AlN, Al-site vacancy paired with a S dopant on a N site, charge -1, spin 1/2, about C1 symmetry, nucleus: Al with 3 N at 1.86 to 1.88 Å and 1 S at 2.23 Å, 5.16 Å from the atom with the most spin | HSE06 (remark: rough, as it's sensitive to the k-mesh; the isotropic part lacks core polarization) | principal ²⁷Al hyperfine value (smallest in size): 1.59 MHz | principal ²⁷Al hyperfine value (middle in size): 1.62 MHz | principal ²⁷Al hyperfine value (largest in size): 6.21 MHz
corundum (Al2O3), Cd dopant on an Al site, charge 0, spin 1/2, about C1 symmetry, nucleus: Al with 6 O at 1.84 to 1.97 Å, 1.89 Å from the atom with the most spin | HSE06 (remark: the isotropic part lacks core polarization) | principal ²⁷Al hyperfine value (smallest in size): -8.55 MHz | principal ²⁷Al hyperfine value (middle in size): -9.25 MHz | principal ²⁷Al hyperfine value (largest in size): -9.95 MHz